| compound | symmetry | system | method | remark | result |
|---|---|---|---|---|---|
| (0001)-oriented Y₃Co₁₁B₄ surface | P6/mmm, hexagonal | terminated by 3 Co, with YB₂, 3 Co and YB₂ beneath and, on the other side, YCo₂-terminated, with 3 Co beneath | r²SCAN | - | averaged surface energy E_surf 2.14 J/m2; mean tensile surface stress averaged over in-plane directions 0.3 N/m |
| (100)-oriented Cu₂HfTe₃ surface | C2/m, monoclinic | Cu-terminated, with Te beneath | r²SCAN | - | isotropic surface stress f (tensile positive) -0.3 N/m |
| (100)-oriented VAuAl surface | P4/nmm, tetragonal | terminated by half a plane of VAuAl, with VAuAl beneath | r²SCAN | - | local magnetic moment of the topmost V atoms 2.15 Bohr magnetons |
| (112)-oriented InAlP₂ surface | P4̄m2, tetragonal | P-terminated, with InAl beneath | r²SCAN | - | surface energy 0.8 J/m2 |
| chromium(III) arsenate (CrAsO₄) | Pnma, orthorhombic | (010) face, terminated by half a plane of Cr, with O beneath, from the bulk band edges | r2SCAN+U | - | valence band maximum below the vacuum level 5.9 eV |
| (210)-oriented Sc₂Rh₅GaB₂ surface | P4/mbm, tetragonal | Rh₂B₂-terminated, with Rh beneath and, on the other side, Sc-terminated, with Sc and Rh₃Ga beneath | r²SCAN | - | averaged surface energy E_surf 2.34 J/m2; mean tensile surface stress averaged over in-plane directions 1.6 N/m |
| K₄GeSe₄ | P4̄3n, cubic | K vacancy, at (0.15, 0.15, 0.15) on a 8e lattice site | r2SCAN+rVV10 with HSE06 band edges | further charges may be stable | charge-state transition level (0/−1) referenced to the VBM 1.18 eV; charge-state transition level (0/−1) under the CBM 2.05 eV |
| (001)-oriented ZrCuSn₂ surface | P4/nmm, tetragonal | Zr-terminated, with Sn beneath | r²SCAN | - | work function 3.6 eV |
| Nb₂Se₃ | P3m1, trigonal | - | r2SCAN+rVV10 | - | layer height h from lowest to highest nucleus 6.81 Å; layer strain upon isolation from the bulk 0.0 %; basal spacing of the crystal 9.92 Å; shortest interatomic distance between layers 3.69 Å |
| (101̄0)-oriented Gd₆FeBi₂ surface | P6̄2m, hexagonal | Gd-terminated, with Bi beneath | r2SCAN+rVV10 | - | work function 3.3 eV |
| (101̄1)-oriented HfNb₂C₃ surface | P3̄m1, trigonal | terminated by half a plane of C, with Hf beneath and, on the other side, terminated by half a plane of C, with Nb, C and Nb beneath | r²SCAN | - | averaged surface energy E_surf 2.40 J/m2; mean tensile surface stress averaged over in-plane directions 1.4 N/m |
| (103)-oriented SrRh₂Ge₂ surface | I4/mmm, tetragonal | Rh-terminated, with Ge beneath | r²SCAN | - | surface energy 1.1 J/m2 |